Formula	System	Theory	Remark	Result
aqueous [AuCl(H2O)3]²⁺	square planar, singlet	B3LYP-D4/C-PCM with no outer waters	-	bond length r(O-H) at the H bearing the most positive charge 0.982 Å; zero-point vibrational energy (ZPVE) 206.9 kJ/mol; coordination number of Au 4
[Mn(NH3)(OH)(H2O)4]²⁺(aq)	oct., mult. = 5	B3LYP-D4/C-PCM with no outer waters	-	bond length r(O-H) at the H bearing the most positive charge 0.974 Å; zero-point vibrational energy (ZPVE) 394.7 kJ/mol; coordination number of Mn 6
aqueous [SnCl4(OH)2]²⁻	octahedral, singlet	B3LYP-D4/C-PCM with no outer waters	-	bond length r(O-H) at the H bearing the most positive charge 0.971 Å; zero-point vibrational energy (ZPVE) 77.6 kJ/mol; coordination number of Sn 6
aqueous [Zn(CH3O3S)(H2O)5]⁺	octahedral, singlet, ligand bound by 1 sulfuryl O; ligand, in any protonation state: methanesulfonate	B3LYP-D4/C-PCM with no outer waters	-	bond length r(O-H) at the H bearing the most positive charge 0.971 Å; zero-point vibrational energy (ZPVE) 459.1 kJ/mol; coordination number of Zn 6
[MoO2(C6H4O2)(OH)(H2O)]− in water	distorted octahedral, singlet, ligand bound by 2 phenolic O; ligand, in any protonation state: catecholate	B3LYP-D4/C-PCM with no outer waters	-	bond length r(O-H) at the H bearing the most positive charge 0.970 Å; zero-point vibrational energy (ZPVE) 341.0 kJ/mol; coordination number of Mo 6
[Ir(OH)5(H2O)]²⁻ dissolved in water	singlet state, octahedral geometry	B3LYP-D4/C-PCM with no outer waters	-	bond length r(O-H) at the H bearing the most positive charge 0.974 Å; zero-point vibrational energy (ZPVE) 232.1 kJ/mol; coordination number of Ir 6
aqueous [Al(C2O4)2(H2O)2]⁻	octahedral, singlet, ligand bound by 4 carboxyl O; ligand, in any protonation state: oxalate	B3LYP-D4/C-PCM with no outer waters	-	bond length r(O-H) at the H bearing the most positive charge 0.972 Å; zero-point vibrational energy (ZPVE) 276.7 kJ/mol; coordination number of Al 6
[Co(C3H6NO2)(H2O)4]⁺ cation in water	octahedral, quartet, ligand bound by 1 amine N and 1 carboxyl O; ligand, in any protonation state: β-alaninate	B3LYP-D4/C-PCM with no outer waters	-	bond length r(O-H) at the H bearing the most positive charge 0.971 Å; zero-point vibrational energy (ZPVE) 515.9 kJ/mol; coordination number of Co 6
aqueous [Co(C3H2O4)2(H2O)2]²⁻	octahedral, quartet, ligand bound by 4 carboxyl O; ligand, in any protonation state: malonate	B3LYP-D4/C-PCM with no outer waters	-	bond length r(O-H) at the H bearing the most positive charge 0.971 Å; zero-point vibrational energy (ZPVE) 410.5 kJ/mol; coordination number of Co 6
[Pt(NH3)2(OH)(H2O)]⁺ cation in water	square-planar geometry, singlet state	B3LYP-D4/C-PCM with no outer waters	-	bond length r(O-H) at the H bearing the most positive charge 0.974 Å; zero-point vibrational energy (ZPVE) 307.6 kJ/mol; coordination number of Pt 4
aqueous [Si(C3H2O4)2(OH)(H2O)]⁻	octahedral, singlet, ligand bound by 4 carboxyl O; ligand, in any protonation state: malonate	B3LYP-D4/C-PCM with no outer waters	-	bond length r(O-H) at the H bearing the most positive charge 0.973 Å; zero-point vibrational energy (ZPVE) 403.1 kJ/mol; coordination number of Si 6
[Pt(C2H3O2)(H2O)3]⁺ cation in water	square planar, singlet, ligand bound by 1 carboxyl O; ligand, in any protonation state: acetate	B3LYP-D4/C-PCM with no outer waters	-	bond length r(O-H) at the H bearing the most positive charge 0.975 Å; zero-point vibrational energy (ZPVE) 335.8 kJ/mol; coordination number of Pt 4
[Ni(C6H5O7)(OH)(H2O)2]²⁻ dissolved in water	octahedral, triplet, ligand bound by 1 alcohol OH and 2 carboxyl O, protonated at coordinated alcohol O; ligand, in any protonation state: citrate	B3LYP-D4/C-PCM with no outer waters	-	bond length r(O-H) at the H bearing the most positive charge 0.971 Å; zero-point vibrational energy (ZPVE) 468.2 kJ/mol; coordination number of Ni 6
[Fe(CN)(H2O)5]⁺ cation in water	octahedral, quintet, ligand bound by 1 C; ligand, in any protonation state: cyanide	B3LYP-D4/C-PCM with no outer waters	-	bond length r(O-H) at the H bearing the most positive charge 0.971 Å; zero-point vibrational energy (ZPVE) 335.7 kJ/mol; coordination number of Fe 6
[Ru(CH3N5)(OH)2(H2O)3]⁺ cation in water	octahedral, doublet, ligand bound by 1 ring N, protonated at ring N; ligand, in any protonation state: 5-aminotetrazolate	B3LYP-D4/C-PCM with no outer waters	-	bond length r(O-H) at the H bearing the most positive charge 0.972 Å; zero-point vibrational energy (ZPVE) 443.9 kJ/mol; coordination number of Ru 6
[Cd(HO2)2(H2O)4] in aqueous solution	octahedral, singlet, ligand bound by 2 O, protonated at O ×2; ligand, in any protonation state: peroxide	B3LYP-D4/C-PCM with no outer waters	-	bond length r(O-H) at the H bearing the most positive charge 0.971 Å; zero-point vibrational energy (ZPVE) 337.5 kJ/mol; coordination number of Cd 6
[Pd(C5H7O2)(H2O)2]⁺ cation in water	square planar, singlet, ligand bound by 2 carbonyl O; ligand, in any protonation state: acetylacetonate	B3LYP-D4/C-PCM with no outer waters	a structure keeps a stray imaginary mode	bond length r(O-H) at the H bearing the most positive charge 0.974 Å; zero-point vibrational energy (ZPVE) 428.5 kJ/mol; coordination number of Pd 4
aqueous [Au(OH)4]⁻	square planar, singlet	B3LYP-D4/C-PCM with no outer waters	-	bond length r(O-H) at the H bearing the most positive charge 0.970 Å; zero-point vibrational energy (ZPVE) 137.6 kJ/mol; Au–L sym. str. harmonic freq. 555 cm⁻¹; coordination number of Au 4
[CoCl5(H2O)]²⁻ dissolved in water	singlet state, octahedral geometry	B3LYP-D4/C-PCM with no outer waters	a closed shell was kept, though an open one is lower; a species may have a lower form	bond length r(O-H) at the H bearing the most positive charge 0.976 Å; zero-point vibrational energy (ZPVE) 82.2 kJ/mol; coordination number of Co 6
[MnCl2(H2O)4]⁺ cation in water	oct., mult. = 5	B3LYP-D4/C-PCM with no outer waters	-	bond length r(O-H) at the H bearing the most positive charge 0.973 Å; zero-point vibrational energy (ZPVE) 264.4 kJ/mol; coordination number of Mn 6
aqueous [LaF(H2O)8]²⁺	capped square antiprismatic, singlet	B3LYP-D4/C-PCM with no outer waters	-	bond length r(O-H) at the H bearing the most positive charge 0.970 Å; zero-point vibrational energy (ZPVE) 496.2 kJ/mol; coordination number of La 9
[Ni(C3H4N2)2(H2O)4]²⁺(aq)	octahedral, triplet, ligand bound by 2 ring N, protonated at ring N ×2; ligand, in any protonation state: imidazole	B3LYP-D4/C-PCM with no outer waters	-	bond length r(O-H) at the H bearing the most positive charge 0.971 Å; zero-point vibrational energy (ZPVE) 644.7 kJ/mol; coordination number of Ni 6
[Ge(H2PO4)(OH)3(H2O)] in aqueous solution	trigonal bipyramidal, singlet, ligand bound by 1 phosphoryl O, protonated at phosphoryl O ×2; ligand, in any protonation state: phosphate	B3LYP-D4/C-PCM with no outer waters	-	bond length r(O-H) at the H bearing the most positive charge 0.974 Å; zero-point vibrational energy (ZPVE) 277.2 kJ/mol; coordination number of Ge 5
aqueous [Hg(OH)2(H2O)]	T-shaped, singlet	B3LYP-D4/C-PCM with no outer waters	-	bond length r(O-H) at the H bearing the most positive charge 0.970 Å; zero-point vibrational energy (ZPVE) 125.4 kJ/mol; coordination number of Hg 3
[BF(OH)3]− in water	tetrahedral, S = 0	B3LYP-D4/C-PCM with no outer waters	-	bond length r(O-H) at the H bearing the most positive charge 0.967 Å; zero-point vibrational energy (ZPVE) 125.7 kJ/mol; coordination number of B 4
[Sb(OH)5(H2O)] in aqueous solution	singlet state, octahedral geometry	B3LYP-D4/C-PCM with no outer waters	-	bond length r(O-H) at the H bearing the most positive charge 0.975 Å; zero-point vibrational energy (ZPVE) 239.3 kJ/mol; coordination number of Sb 6
aqueous [Ce(C2HO4)(H2O)7]²⁺	capped square antiprismatic, doublet, ligand bound by 2 carboxyl O, protonated at carboxyl O; ligand, in any protonation state: oxalate	B3LYP-D4/C-PCM with no outer waters	-	bond length r(O-H) at the H bearing the most positive charge 0.983 Å; zero-point vibrational energy (ZPVE) 535.8 kJ/mol; coordination number of Ce 9
Co(NH3)4(H2O)2³⁺ (aq)	singlet state, octahedral geometry	B3LYP-D4/C-PCM with no outer waters	-	bond length r(O-H) at the H bearing the most positive charge 0.973 Å; zero-point vibrational energy (ZPVE) 558.8 kJ/mol; coordination number of Co 6
aqueous [Ni(C2O4)2(H2O)2]²⁻	octahedral, triplet, ligand bound by 4 carboxyl O; ligand, in any protonation state: oxalate	B3LYP-D4/C-PCM with no outer waters	-	bond length r(O-H) at the H bearing the most positive charge 0.971 Å; zero-point vibrational energy (ZPVE) 264.6 kJ/mol; coordination number of Ni 6
[FeF3(OH)(H2O)2]− in water	distorted octahedral, sextet	B3LYP-D4/C-PCM with no outer waters	-	bond length r(O-H) at the H bearing the most positive charge 0.971 Å; zero-point vibrational energy (ZPVE) 171.9 kJ/mol; coordination number of Fe 6
[WO2Cl(OH)(H2O)2] in aqueous solution	distorted octahedral structure, 2S + 1 = 1	B3LYP-D4/C-PCM with no outer waters	-	bond length r(O-H) at the H bearing the most positive charge 0.972 Å; zero-point vibrational energy (ZPVE) 183.7 kJ/mol; coordination number of W 6
[As(C6H4O2)(OH)] in aqueous solution	trigonal pyramidal, singlet, ligand bound by 2 phenolic O; ligand, in any protonation state: catecholate	B3LYP-D4/C-PCM with no outer waters	-	bond length r(O-H) at the H bearing the most positive charge 0.973 Å; zero-point vibrational energy (ZPVE) 264.4 kJ/mol; coordination number of As 3